KCeCu2P2 (P-3m1) was studied in r²SCAN, where its interband ε2 (0.5 eV) equals 3.4, its interband ε2 (0.75 eV) equals 1.0, its interband ε2 (1 eV) equals 1.5, its interband ε2 (1.25 eV) equals 3.0, its interband ε2 (1.5 eV) equals 6.7 and its interband ε2 (2 eV) equals 12. In the lab, ZnF2 (P42/mnm) shows a bulk modulus of 105 GPa. Within r²SCAN, pyrite-type zinc difluoride is found to have a bulk modulus of 132 GPa.